When Ba8V7O22 (space group R-3m) is calculated with r2SCAN+U, the lowest optical phonon frequency at Γ is 27 1/cm.